According to HSE, B6 Ba7 Bi1 O18 (R-3) has a calculated smallest direct gap of 1.75 eV and a calculated fundamental gap including spin–orbit effects of 1.00 eV. According to HSE, Ge1 Ir1 O6 Sr1 (P-31c) has a calculated smallest direct gap of 1.83 eV. At the HSE level, ZnZrF6 (Fm-3m) shows a calculated smallest direct gap of 8.69 eV and a calculated fundamental gap including spin–orbit effects of 8.65 eV. At the r²SCAN+rVV10 level, H4 Mo1 N1 Ni1 Se4 (P1) shows a calculated smallest direct gap of 0.33 eV. At the HSE level, As2 Sn2 Te5 (P-3m1) shows a calculated smallest direct gap of 0.30 eV, a calculated fundamental gap including spin–orbit effects of 0.11 eV and a calculated smallest direct gap including spin–orbit coupling (SOC) of 0.23 eV. At the HSE level, Bi1 Fe1 O9 Se3 (P2_12_12_1) shows a calculated smallest direct gap of 3.64 eV and a calculated fundamental gap including spin–orbit effects of 3.56 eV. According to r²SCAN+rVV10, C18H12BrN5O (P-1) has a calculated smallest direct gap of 3.39 eV. According to r²SCAN+rVV10, Be1 Cs1 Pu1 Se3 (P2_1/m) has a calculated smallest direct gap of 0.77 eV and a calculated fundamental gap including spin–orbit effects of 0.65 eV. At the HSE level, Al9 B1 O19 Si2 (Cm) shows a calculated smallest direct gap of 6.92 eV and a calculated fundamental gap including spin–orbit effects of 6.80 eV. According to HSE, KV(SO4)2 (R-3) has a calculated smallest direct gap of 3.49 eV. At the HSE level, Cu2 F8 Zr1 (I222) shows a calculated smallest direct gap of 5.49 eV. According to HSE, B2 Co1 Eu2 O6 (C2/m) has a calculated smallest direct gap of 1.23 eV. At the HSE level, Mo1 O8 P2 Sn1 (C2/m) shows a calculated smallest direct gap of 1.93 eV. At the HSE level, Ho2 Sc1 Se6 Tl3 (C2/m) (remark: 4f levels left out) shows a calculated smallest direct gap of 1.96 eV, a calculated fundamental gap including spin–orbit effects of 1.39 eV and a calculated smallest direct gap including spin–orbit coupling (SOC) of 1.79 eV. According to HSE, Cr2 Pu1 S6 Tl3 (C2/m) has a calculated smallest direct gap of 0.94 eV. According to HSE, Cd1 K6 O4 (P6_3mc) has a calculated smallest direct gap of 3.03 eV and a calculated fundamental gap including spin–orbit effects of 3.01 eV. According to r²SCAN, Zn2P4O12·8H2O (P-1) has a calculated smallest direct gap of 5.66 eV. According to HSE, KAuI6 (P-1) has a calculated smallest direct gap of 1.65 eV, a calculated fundamental gap including spin–orbit effects of 1.22 eV and a calculated smallest direct gap including spin–orbit coupling (SOC) of 1.54 eV. At the HSE level, Bi3 Mo1 O7 (C2) shows a calculated smallest direct gap of 2.04 eV. According to HSE, F8 K2 Re1 (Pnma) has a calculated smallest direct gap of 4.17 eV. At the HSE level, Cd1 Cl6 Na1 V1 (P-31c) shows a calculated smallest direct gap of 3.01 eV. According to HSE, ordered Sr0.5Ca0.5N (C2/m) has a calculated smallest direct gap of 1.36 eV. According to r²SCAN+U, Mn1 O4 Ti1 (I-4m2) has a calculated smallest direct gap of 0.94 eV. According to HSE, C12H8N4S4Zn (C2/c) has a calculated smallest direct gap of 3.77 eV and a calculated fundamental gap including spin–orbit effects of 3.75 eV. At the r²SCAN+rVV10 level, Na1 S6 Sm2 U1 (R3) (remark: 4f levels left out) shows a calculated smallest direct gap of 1.45 eV and a calculated fundamental gap including spin–orbit effects of 1.20 eV. At the HSE level, Cl3 Cs2 O2 Rb5 (I4/mmm) shows a calculated smallest direct gap of 1.99 eV and a calculated fundamental gap including spin–orbit effects of 1.99 eV. According to r²SCAN, LuAgW2O8 (C2/m) has a calculated smallest direct gap of 3.33 eV and a calculated fundamental gap including spin–orbit effects of 3.22 eV. At the r²SCAN level, La1 O8 Rb3 Sb2 (P-3m1) shows a calculated smallest direct gap of 3.58 eV and a calculated fundamental gap including spin–orbit effects of 3.55 eV. According to r²SCAN, As2 Ba1 O8 Pt1 (C2/m) has a calculated smallest direct gap of 2.17 eV and a calculated fundamental gap including spin–orbit effects of 2.05 eV. At the HSE level, Mn1 O9 Ra3 Sn2 (P-3m1) shows a calculated smallest direct gap of 1.90 eV and a calculated fundamental gap including spin–orbit effects of 1.71 eV. At the r²SCAN+rVV10 level, Ga1 I8 In2 (C2/m) shows a calculated smallest direct gap of 0.39 eV and a calculated fundamental gap including spin–orbit effects of 0.23 eV. At the HSE level, Bi1 Ir1 Ti1 (F-43m) shows a calculated smallest direct gap of 1.31 eV, a calculated fundamental gap including spin–orbit effects of 1.25 eV and a calculated smallest direct gap including spin–orbit coupling (SOC) of 1.25 eV.